| Crystal | System | Functional | Remark | Stable charge with the Fermi level at the VBM of orthorhombic HfO2 [e] | Stable charge with the Fermi level at the CBM of orthorhombic HfO2 [e] |
|---|---|---|---|---|---|
| (V_O + N) near the interface of amorphous SiO2 with overlying orthorhombic HfO2(100) | 0.3 Å into the orthorhombic HfO2 from interface 1 | hybrid DFT (HSE06) | one site in one model; shallow levels aren't counted; the defect moves or rebonds away from this site; includes a wider rearrangement of the stack; a more oxidized form may be more stable | 5 | -1 |